First-principles data

SnWO5 (Pmn21, no. 31), at 6 GPa | DFT-r2SCAN | theoretical band gap Eg 1.05 eV
Zr2InC MAX phase (P63/mmc, no. 194), +3% biaxial strain in (0001), no Poisson relaxation | DFT-r2SCAN | theoretical band gap Eg 0.00 eV
TiW (P4/mmm, no. 123) | AM05 | theoretical band gap Eg 0.00 eV
LiRhAl2 (Fm-3m, no. 225), at the lattice parameters of LiRhGa2 | DFT-PBE | theoretical band gap Eg 0.00 eV
ordered W0.6Mo0.4 (Fmmm, no. 69), -3% biaxial strain parallel to (001) | revPBE | theoretical band gap Eg 0.00 eV
zinc-blende CdS (F-43m, no. 216), uniaxial strain ∥ [001]: +2% | DFT-PBEsol | theoretical band gap Eg 0.97 eV [expt.: unstrained CdS (sphalerite, F-43m): band gap 2.42 eV (298 K)]
Mg2CdZn2O5 (R3m, no. 160) | SCAN | theoretical band gap Eg 1.02 eV
1T-SnSe2 (P-3m1, no. 164) | GW (G0W0 from PBE) | theoretical band gap Eg 0.81 eV [expt.: band gap 1.0 eV (n-type)]
ordered ZnSe0.4Te0.6 (C2/m, no. 12) | DFT-PBEsol | theoretical band gap Eg 0.00 eV
KNaZn2F6 (Fm-3m, no. 225), uniaxial strain ∥ [001]: +3%, transverse dimensions constant | HSE06@PBE | theoretical band gap Eg 5.74 eV
ordered W0.5Mo0.5Te2, two-dimensional crystal, in-plane strain: +2.4%, biaxial | DFT-PBE | theoretical band gap Eg 0.00 eV
SnSi5 (Imm2, no. 44), -3% biaxial strain in (001), no Poisson relaxation | DFT-PBEsol | theoretical band gap Eg 0.00 eV
HgSnS2 (R3m, no. 160) | HSE06@PBE | theoretical band gap Eg 1.09 eV
β-cristobalite SiO2 (I-42d, no. 122), +1% biaxial strain parallel to (001) | PW91 | theoretical band gap Eg 5.72 eV [expt.: unstrained SiO2 (quartz, P3121): band gap 9.0 eV (approximate)]
HgZn2Sn3P6 (P-4m2, no. 115), -1.5% biaxial strain parallel to (001) | DFT-HSE06 | theoretical band gap Eg 0.83 eV
LaScNb2O8 (C2, no. 5), at the lattice parameters of LaYNb2O8 | DFT (LDA) | theoretical band gap Eg 3.20 eV